{"formula": "SrYAuSe3", "sg": "Cmcm", "case": "gold-197 Mössbauer spectra", "xc": "r2SCAN+rVV10", "quadrupole splitting (Au) [mm/s]": 1.18, "field gradient Vzz (Au) [×10²¹ V/m²]": 10.1, "field gradient's asymmetry (Au)": 0.81}
{"formula": "YFeSbO6", "sg": "P312", "xc": "r2SCAN + SOC", "orbital moments (spins along [1 0 −0.83], Fe) [μB]": 0.000, "orbital moments (spins along [304], Fe) [μB]": 0.015}
{"formula": "Tl3HSe2O8", "sg": "C2/m", "xc": "HSE06 hybrid DFT", "calculated least direct gap [eV]": 4.98}
{"formula": "CdInAsS", "sg": "R3m", "xc": "r2SCAN+rVV10", "rms displacement along one axis at 298 K (Cd) [Å]": 0.134, "rms displacement along one axis at 298 K (In) [Å]": 0.122, "rms displacement along one axis at 298 K (As) [Å]": 0.116, "rms displacement along one axis at 298 K (S) [Å]": 0.116}
{"formula": "Ag2AuSn", "sg": "I-4m2", "case": "gold-197 Mössbauer spectra", "xc": "r2SCAN meta-GGA", "quadrupole splitting (Au) [mm/s]": 0.25, "field gradient Vzz (Au) [×10²¹ V/m²]": 2.38, "field gradient's asymmetry (Au)": 0.00}
{"formula": "CrPd2Pt", "sg": "P4/mmm", "xc": "r2SCAN meta-GGA", "field gradient Vzz (Cr) [×10²¹ V/m²]": 0.02, "field gradient Vzz (Pt) [×10²¹ V/m²]": -6.45}
{"formula": "Y2Rh2O7", "sg": "Fd-3m", "xc": "HSE06 hybrid DFT", "sizes of the largest moments within atomic spheres (Rh) [μB]": 0.67}
{"formula": "disodium pentasulfide", "sg": "Pba2", "xc": "r2SCAN shifted to the HSE06 gap", "onset of direct absorption at 10 per μm [eV]": 3.48}